Computed values

- RbKTe (P4/nmm): PBEsol+D3 calculated lowest direct bandgap 1.815 eV